Q: What does DFT (r2SCAN) give for Ca1 Ge2 O5 (Pbam)?
A: The second-order elastic constant C11 is 218 GPa, the second-order elastic constant C12 is 108 GPa, the second-order elastic constant C13 is 89.4 GPa, the second-order elastic constant C22 is 354 GPa, the second-order elastic constant C23 is 116 GPa and the second-order elastic constant C33 is 348 GPa.

Task: estimate the DFT (r2SCAN) result for Mg5AgAu3 (P63/mcm).
Answer: minimum magnesium–gold bond distance d_min 2.70 Å, minimum magnesium–silver bond distance d_min 2.85 Å and d_NN(Mg–Mg) 2.88 Å

Task: estimate the r2SCAN+U+rVV10 shifted to the HSE06 gap result for Br2 Cl6 Cr1 Sn3 (C2/m).
Answer: refractive index (589 nm, 39° from c) 2.16, n_b(589 nm) 2.25 and refractive index at 589 nm in a direction 36° from the a axis 2.31

Task: estimate the DFT (r2SCAN) result for Ni2 W1 (Immm).
Answer: D(E_F) with spin-orbit interaction 0.57 per eV per atom and cohesive energy per atom with spin-orbit coupling (SOC) 5.60 eV atom⁻¹

Q: What does DFT (r2SCAN) give for Mg3 Mo2 O11 Se1 (P-1)?
A: The average electron effective mass is 7.50 mₑ.

Q: What does r2SCAN+rVV10 give for Cl8 K3 Na3 Pb1 (R-3m)?
A: The E_hull is 37 meV/atom, the cohesive energy E_c is 3.36 eV atom⁻¹, the density is 2.71 g/cc and the formation energy per atom including spin-orbit coupling is -2.018 eV atom⁻¹.

Q: What does r2SCAN+rVV10 give for Tl3AgPu2Se6 (C2/m)?
A: The average QTAIM charge of Tl is 0.55 e, the average QTAIM charge of Ag is 0.44 e, the average QTAIM charge of Pu is 1.78 e and the average QTAIM charge of Se is -0.94 e.

Task: estimate the DFT (r2SCAN) result for Cd4 O5 Sr1 (I4/m).
Answer: E_hull 6 meV/atom, cohesive energy E_c 3.63 eV atom⁻¹ and density 7.44 g/cc

Task: estimate the DFT (r2SCAN) result for In3 Mg3 Zr2 (Pmmm).
Answer: second-order elastic constant C44 59.7 GPa, second-order elastic constant C55 61.0 GPa and second-order elastic constant C66 59.9 GPa

Q: What does DFT (r2SCAN) give for As2 C2 Ti3 V1 (P3m1)?
A: The As 4s orbital occupancy per atom is 1.6, the barycentre of the filled part of the As 4s band referenced to the Fermi energy is -11.37 eV, the As 4p orbital occupancy per atom is 3.7 and the barycentre of the filled part of the As 4p band referenced to the Fermi energy is -3.54 eV.

Q: What does DFT (r2SCAN) give for Au1 Ga4 Rh1 (Imma)?
A: The spectral width of the hyperbolic regime is 0.00 eV and the average interband contribution to Im(ε) in the 800–2500 nm range is 42.

Q: What does r2SCAN+U give for Co1 K2 Ni2 O6 (C2/m)?
A: The E_hull is 50 meV/atom and the density is 4.36 g/cc.

Q: What does r2SCAN+rVV10 give for Rb2 Sn1 Te4 Zn2 (C2/m)?
A: The Rb 4p orbital occupancy per atom is 6.0, the barycentre of the filled part of the Rb 4p band referenced to the valence band edge E_v is -11.91 eV, the Zn 3d orbital occupancy per atom is 10, the barycentre of the filled part of the Zn 3d band referenced to the valence band edge E_v is -7.48 eV, the Sn 5s orbital occupancy per atom is 1.9 and the barycentre of the filled part of the Sn 5s band referenced to the valence band edge E_v is -5.72 eV.

Q: What does DFT (r2SCAN) give for In2 Mg1 (Immm) (remark: metallic, and in good metals electrons carry most of the heat)?
A: The B/G is 3.73, the P-wave velocity V_P is 3.28 km s⁻¹, the transverse elastic wave velocity v_t is 1.46 km s⁻¹, the mean sound velocity v_m is 1.64 km s⁻¹, the T_D is 170 K and the minimum phonon thermal conductivity is 0.41 W/(m K).

Task: estimate the DFT (r2SCAN) result for In1 Mg2 Sn3 (P4/mmm).
Answer: absorption cross section per unit volume of a small sphere in water from 400 to 700 nm 6.5 μm²/μm³ and absorption cross section per unit volume of a small sphere in water from 700 to 1350 nm 1.7 μm²/μm³

Task: estimate the DFT (r2SCAN) result for Co1 Sn4 (Fdd2).
Answer: theoretical band gap with SOC 0.00 eV

Q: What does DFT (r2SCAN) give for Fe7 Ni2 (P-3m1)?
A: The lightness (L*) is 81, the colour parameter a* is 1, the yellowness (b*) is 4 and the metric chroma C*_ab is 4.

Q: What does r2SCAN+rVV10 give for C12H12N2O2S (P-1)?
A: The average electron effective mass is 3.90 mₑ.

Task: estimate the r2SCAN+U shifted to the HSE06 gap result for Na4 Ni1 O6 Se1 (C2).
Answer: RI (long-wavelength limit) 1.80, high-frequency relative permittivity 3.24, refractive index at 589 nm 1.83, optical anisotropy Δn in the long-wavelength limit 0.053, birefringence Δn at 589 nm 0.060 and reciprocal dispersive power 31

Task: estimate the DFT (r2SCAN) result for N1 O1 Ta1 (C2/m).
Answer: bulk modulus 240 GPa

Task: estimate the DFT (r2SCAN) result for Ga1 Mg1 Rh1 Ti1 (F-43m).
Answer: average QTAIM charge of Mg 1.56 e, average QTAIM charge of Ti 1.16 e, average QTAIM charge of Rh -2.07 e and average QTAIM charge of Ga -0.64 e

Q: What does r2SCAN+rVV10 give for H1 I1 K1 (R3m)?
A: The E_hull is 7 meV/atom, the cohesive energy E_c is 2.69 eV atom⁻¹, the density is 3.12 g/cc and the formation energy per atom including spin-orbit coupling is -1.114 eV atom⁻¹.

Q: What does r2SCAN+U shifted to the HSE06 gap give for NiNb2O6 (P-1)?
A: The refractive index (589 nm, 46° from c) is 2.15, the refractive index n at 34° from [010] (λ = 589 nm) is 2.16 and the refractive index at 589 nm normal to the bc plane is 2.26.

Q: What does DFT (r2SCAN) give for Cu10 S13 Sb4 Zn2 (I-42m)?
A: The theoretical smallest direct gap including spin–orbit coupling (SOC) is 0.83 eV.

Task: estimate the r2SCAN+rVV10 shifted to the HSE06 gap result for Am1 Br1 Cl1 (Pnma).
Answer: theoretical absorption edge offset above E_g 0.15 eV, direct absorption onset at α = 10 μm⁻¹ 3.16 eV, linear absorption coefficient (direct transitions, 589 nm) 0.00 per μm and theoretical maximum power conversion efficiency of a 0.5 μm thick solar cell from direct absorption 12.9 %

Task: estimate the DFT (r2SCAN) result for Nb3Mo2Ir (Cmmm).
Answer: rigidity modulus 101 GPa, tensile modulus 265 GPa, Poisson ratio 0.32, density 11.1 g/cc, B 241 GPa and universal elastic anisotropy index 0.31

Task: estimate the DFT (r2SCAN) result for Pt5 Si1 Ti1 (P4/mmm).
Answer: bare intraband plasma frequency ħω_p 2.89 eV, lowest unscreened intraband plasma energy over electric-field directions 2.79 eV, absorptance averaged over the solar spectrum in the opaque limit 42 %, daylight transmittance of a 10 nm film 11 % and average interband contribution to Im(ε) in the 800–2500 nm range 23

Q: What does DFT (r2SCAN) give for Ru5 Sc2 Si2 W1 (P4/mbm)?
A: The E_form is -0.65 eV atom⁻¹.

Task: estimate the DFT (r2SCAN) result for FePt4CuGa2 (P4/mmm) (remark: elastically unstable).
Answer: second-order elastic constant C11 313 GPa, second-order elastic constant C12 134 GPa, second-order elastic constant C13 153 GPa, second-order elastic constant C33 369 GPa, second-order elastic constant C44 64.2 GPa and second-order elastic constant C66 -8.0 GPa

Task: estimate the hybrid DFT (HSE06) result for O6 Sr2 Tc1 Y1 (P21/c).
Answer: theoretical smallest direct gap 1.44 eV

Task: estimate the DFT (r2SCAN) result for CoNiAs (Pnma).
Answer: maximum ρλ over the transport axes 47.8 ×10⁻¹⁶ Ω m²

Task: estimate the DFT (r2SCAN) result for Ba2 Ca1 O6 Ru1 (Fm-3m).
Answer: E_form -2.43 eV atom⁻¹